First-principles data

Mg2SnBr6, sheet, -1.6% biaxial strain in its plane
functional: HSE03
electron affinity (EA): 3.20 eV

GeSe, sheet, -1.5% biaxial strain in its plane
functional: HSE06
electron affinity (EA): 3.13 eV

SnGeO2, sheet, +2.4% uniaxial strain along a shortest lattice vector, other dimensions held
functional: r2SCAN
electron affinity (EA): 2.44 eV

ordered Mg0.5Cd0.5Cl2, ultrathin sheet, lattice parameters set to MgZnCl4 values
functional: PW91
electron affinity (EA): 3.66 eV

In6TeS5, sheet, +1.5% uniaxial strain along a shortest lattice vector, other dimensions held
functional: PBE
remark: doubtful
electron affinity (EA): 4.46 eV

chromium tribromide, ultrathin sheet, isotropic in-plane strain of +1%
functional: PBE
electron affinity (EA): 4.82 eV

cadmium sulfide, ultrathin sheet
functional: HSE06@PBE
electron affinity (EA): 4.16 eV

ordered Mg0.5Zn0.5Cl2, ultrathin sheet
functional: r2SCAN+D3(BJ)
electron affinity (EA): 2.81 eV

titanium disulfide, ultrathin sheet
functional: PW91
electron affinity (EA): 5.78 eV

hafnium nitride bromide, ultrathin sheet
functional: PBEsol
electron affinity (EA): 4.07 eV

ordered Sn0.5Ge0.5Se1.25S0.75, ultrathin sheet, isotropic in-plane strain of +2.4%
functional: HSE06@PBE
remark: doubtful
electron affinity (EA): 5.54 eV

BiGaS3, sheet
functional: PBE+D3(BJ)
electron affinity (EA): 4.24 eV

GeSb2SeTe3, ultrathin sheet, isotropic in-plane strain of +1.2%
functional: PW91
remark: doubtful
electron affinity (EA): 4.90 eV

indium monoselenide, ultrathin sheet
functional: vdW-DF-cx
electron affinity (EA): 4.45 eV

In4TeSeS2, sheet, -2% uniaxial strain in its plane, at right angles to a shortest lattice vector
functional: PBEsol
remark: doubtful
electron affinity (EA): 4.36 eV

SbGaSe2Te, ultrathin sheet
functional: MS2
remark: doubtful
electron affinity (EA): 4.29 eV

ordered ZrPCl0.5Br0.5, ultrathin sheet
functional: AM05
remark: doubtful
electron affinity (EA): 3.86 eV

arsenic, ultrathin sheet, in-plane uniaxial ε = +1%, ⊥ shortest lattice translation
functional: LDA
electron affinity (EA): 4.10 eV

manganese(II) bromide, ultrathin sheet, isotropic in-plane strain of +1.5%
functional: r2SCAN0
electron affinity (EA): 2.37 eV

AlN, sheet
functional: r2SCAN
electron affinity (EA): 2.08 eV

ordered SnS0.5Te0.5, ultrathin sheet, isotropic in-plane strain of +1%
functional: HSE06@PBE
electron affinity (EA): 3.37 eV

bismuth chloride, ultrathin sheet
functional: LDA
electron affinity (EA): 4.50 eV

In2SeS, sheet, +4% uniaxial strain in its plane, at right angles to a shortest lattice vector, other dimensions held
functional: PBEsol+D3
electron affinity (EA): 4.58 eV

AgInI2, ultrathin sheet, uniaxially strained by +1.6% along a shortest lattice vector
functional: LDA
electron affinity (EA): 3.68 eV

PbSe, sheet
functional: r2SCAN
electron affinity (EA): 2.93 eV

ordered CrI0.5Br2.5, ultrathin sheet, isotropic in-plane strain of -1%
functional: PBEsol
remark: doubtful
electron affinity (EA): 4.60 eV

GeSSe, ultrathin sheet, lattice parameters set to PtSSe values
functional: PBEsol
remark: doubtful
electron affinity (EA): 6.10 eV

molybdenum sulfide selenide, ultrathin sheet
functional: r2SCAN+rVV10
remark: doubtful
electron affinity (EA): 3.84 eV

InSb3Se4Te2, ultrathin sheet, lattice parameters set to BiSb3Se4Te2 values
functional: PBE
remark: doubtful
electron affinity (EA): 4.85 eV

ordered BiInSe0.5Te2.5, ultrathin sheet
functional: HSE06
remark: doubtful
electron affinity (EA): 4.39 eV

ordered ZrNCl0.5Br0.5, ultrathin sheet
functional: PBE
remark: doubtful
electron affinity (EA): 4.48 eV

GeBiSbS4, ultrathin sheet, isotropic in-plane strain of +3.2%
functional: LAK
remark: doubtful
electron affinity (EA): 6.26 eV